Simulation summary

Compound  Space group  System  Functional  Remark  Result
Mg5Au6Ga  C2/m  neutral point defect Ga_Mg (next to 8 Au), 24-atom cell  GGA-PBEsol  doubtful  density of states within about 0.4 eV of the Fermi level 0.328 states/eV per atom
Ta2Nb  I4/mmm  neutral point defect V_Nb, 27-atom cell  HSE  -  density of states within about 0.4 eV of the Fermi level 1.082 states/eV per atom
Ta2NbMoCo8  P3m1  neutral point defect B_i, 36-atom cell  GGA-PBEsol  -  density of states within about 0.4 eV of the Fermi level 1.352 states/eV per atom; largest spin moment on one atom 0.000 μB
La3In4Ge  I4/mcm  neutral point defect In_La (10-fold site), 32-atom cell  GGA-PBEsol  -  density of states within about 0.4 eV of the Fermi level 0.638 states/eV per atom
WVO4  Pmn21  -  MVS  -  density of states within about 0.4 eV of the Fermi level 0.333 states/eV per atom; spin polarisation near the Fermi level 62.23 %; largest spin moment on one atom 1.658 μB
L12 TiPd3  Pm-3m  -  AM05  -  density of states within about 0.4 eV of the Fermi level 0.903 states/eV per atom
La2Pd4ZnAl3  C222  point defect Y_La, 1 in 8  GGA-PBEsol  -  density of states within about 0.4 eV of the Fermi level 0.710 states/eV per atom
Au4In3Sb  I4/mmm  -  TM  doubtful  density of states within about 0.4 eV of the Fermi level 0.346 states/eV per atom
LaCu2GaGe  P4/nmm  point defect Al_Ga, 12.5% Al  GGA-PBEsol  -  density of states within about 0.4 eV of the Fermi level 0.416 states/eV per atom
Ag4SbAs3Se4  Pm  -  r²SCAN  -  density of states within about 0.4 eV of the Fermi level 0.113 states/eV per atom; energy of mixing from AgSbSe and AgAsSe in the Pnma structure -1.094 meV/atom
Sc3HfCu2  P4/mmm  neutral point defect Sc_Hf, 24-atom cell  r²SCAN  -  density of states within about 0.4 eV of the Fermi level 0.936 states/eV per atom
Ta4Ga2N  Pbam  -  GGA-PBEsol  -  density of states within about 0.4 eV of the Fermi level 0.395 states/eV per atom
Mg2Y3  P4/mmm  neutral Y-on-Mg antisite (site 1 of 2), 40-atom cell  r2SCAN+SOC  -  density of states within about 0.4 eV of the Fermi level 1.188 states/eV per atom
Hf3Te2  I4/mmm  -  rev-vdW-DF2  -  density of states within about 0.4 eV of the Fermi level 0.605 states/eV per atom
AgAu5Zn3Ga6  P-62m  close pair  GAM  -  density of states within about 0.4 eV of the Fermi level 0.367 states/eV per atom
Hf4ZrSe5Te5  P3m1  -  SCAN+rVV10  -  density of states within about 0.4 eV of the Fermi level 0.214 states/eV per atom